Calculated properties

[HSE06-D3(BJ)//r2SCAN+rVV10 with a CCSD(T) cluster correction] F/α-cristobalite SiO2(101) at a coverage of 4.9 nm⁻², etch step (*O)2SiF2 + HF(g) + NH3(g) → (*O)SiF3 + *OH + NH3(g) (HF breaking the Si-O back bond, with NH3 as the proton's relay; once the site has reacted with 1 HF), 1.63 nm² cell (remark: not checked against measurements): energy of co-adsorption of both molecules prior to reaction (exothermic negative) = -0.89 eV, overall reaction energy (isolated reactants to isolated products) = -0.26 eV, final-state energy relative to the separated reactants (products still adsorbed) = -1.03 eV, E_des of the gaseous product = 0.77 eV
[ωB97M-V//r2SCAN+rVV10 with a CCSD(T) cluster correction] β-phase Si3N4(0001) with mixed surface termination, 6.0 NH2 plus 6.0 NH per nm², etch step (*N)2(*NH)Si(NH2) + HF(g) + H2O(g) → (*N)2SiF(NH2)···*NH2 + H2O(g) (HF adding across the Si-N back bond (to *NH), with H2O as the proton's relay), 1.50 nm² cell (remark: not checked against measurements): E_ads of both molecules together before reaction (negative if bound) = -1.28 eV, overall reaction energy, separated reactants to separated products = 0.77 eV, E(adsorbed products) − E(separated reactants) = 0.11 eV